Calculations on orthorhombic GdMnB4 (Pbam, orthorhombic) with r²SCAN yield a m(Gd) of 6.99 Bohr magnetons and a m(Mn) of -2.10 Bohr magnetons. Calculations on PaTeI2 (Cm) with r2SCAN+rVV10 yield a m(Pa) of 0.92 Bohr magnetons and a m(Te) of -0.07 Bohr magnetons. Calculations on rhombohedral SrMnF6 (R-3m, rhombohedral) with r2SCAN+U yield a m(Mn) of 2.49 Bohr magnetons. Calculations on tetragonal Fe3Ni (P4/mmm, tetragonal) with r²SCAN yield a m(Ni) of 0.99 Bohr magnetons. Calculations on monoclinic Sr8AgZn2 (Cm, monoclinic) with r²SCAN yield a m(Ag) of -0.05 Bohr magnetons. With r2SCAN+rVV10, we obtain for triclinic KPuSiSe4 (P-1, triclinic) a m(Pu) of 4.85 Bohr magnetons. Calculations on monoclinic YFe3Ge2 (C2/m, monoclinic) with r²SCAN yield a m(Y) of -0.07 Bohr magnetons. Calculations on orthorhombic Li4CoF6 (Cmcm, orthorhombic) with r2SCAN+U yield a m(Co) of 2.64 Bohr magnetons. With r²SCAN, we obtain for tetragonal Rh4Pt5Cu (P4/mmm, tetragonal) a m(Cu) of 0.06 Bohr magnetons. With r²SCAN, we obtain for tetragonal PdPt3 (I4/mmm, tetragonal) a m(Pd) of 0.30 Bohr magnetons. Calculations on rhombohedral LaTa2Fe9 (R-3m, rhombohedral) with r²SCAN yield a m(La) of -0.27 Bohr magnetons and a m(Ta) of -0.71 Bohr magnetons. With r²SCAN, we obtain for tetragonal HfCuAu (I4mm, tetragonal) a m(Hf) of 0.14 Bohr magnetons. Calculations on trigonal TlPbNpCl6 (P-31c, trigonal) with r2SCAN+rVV10 yield a m(Np) of 3.69 Bohr magnetons. With r2SCAN+U, we obtain for rhombohedral MnFe2Sb2(PO4)6 (R-3, rhombohedral) a m(Mn) of -4.43 Bohr magnetons and a m(Fe) of 4.05 Bohr magnetons. With r²SCAN, we obtain for orthorhombic V5NiRu6 (Immm, orthorhombic) a m(Ni) of -0.61 Bohr magnetons. Calculations on tetragonal Fe8Al (I4/mmm, tetragonal) with r²SCAN yield a m(Al) of -0.15 Bohr magnetons. With r²SCAN, we obtain for rhombohedral CaZr2Zn9 (R-3m, rhombohedral) a m(Zr) of 0.56 Bohr magnetons. With r2SCAN+rVV10, we obtain for Ba4Co2Se4I5 (I4/m) a m(Se) of 0.05 Bohr magnetons. With r²SCAN, we obtain for monoclinic Rb2SrNpO4 (P2/m, monoclinic) a m(Np) of 2.57 Bohr magnetons. With r2SCAN+U, we obtain for monoclinic Cr(BF4)F (C2/c, monoclinic) a m(Cr) of 3.10 Bohr magnetons. Calculations on monoclinic C11H16Cl3N3OV (P2_1, monoclinic) with r2SCAN+rVV10 yield a m(V) of 0.67 Bohr magnetons and a m(O) of -0.12 Bohr magnetons. With r²SCAN, we obtain for Sc2MnRh3 (Cmmm) a m(Sc) of -0.09 Bohr magnetons and a m(Mn) of 4.04 Bohr magnetons. With r2SCAN+U, we obtain for trigonal LiMnFeF6 (P321, trigonal) a m(Mn) of 4.21 Bohr magnetons and a m(Fe) of -4.06 Bohr magnetons. Calculations on monoclinic NaCa2OsO6 (P2_1/c, monoclinic) with r²SCAN yield a m(Os) of 0.42 Bohr magnetons. Calculations on trigonal AcScRuO6 (P312, trigonal) with r²SCAN yield a m(Ru) of 1.13 Bohr magnetons and a m(O) of 0.06 Bohr magnetons. Calculations on tetragonal Ta2NbFe3 (P4/mmm, tetragonal) with r²SCAN yield a m(Ta) of -0.34 Bohr magnetons and a m(Nb) of -0.35 Bohr magnetons. With r²SCAN, we obtain for orthorhombic MnRh6In5 (Cmmm, orthorhombic) a m(Mn) of 4.15 Bohr magnetons. With r²SCAN, we obtain for Ba3Au4Sn2 (C2/m) a m(Sn) of 0.04 Bohr magnetons. With r²SCAN, we obtain for rhombohedral Ag2MnPuO6 (R-3, rhombohedral) a m(Ag) of -0.05 Bohr magnetons, a m(Mn) of 2.55 Bohr magnetons, a m(Pu) of 2.37 Bohr magnetons and a m(O) of -0.11 Bohr magnetons. Calculations on RhPd2In3 (P4/mmm) with r²SCAN yield a m(Rh) of 0.13 Bohr magnetons. With r²SCAN, we obtain for monoclinic ScTa2(P2O7)3 (P2_1/c, monoclinic) a m(Ta) of 0.20 Bohr magnetons. Calculations on cubic Rb2CaIrO6 (Fm-3m, cubic) with r²SCAN yield a m(Ir) of 0.31 Bohr magnetons and a m(O) of 0.05 Bohr magnetons.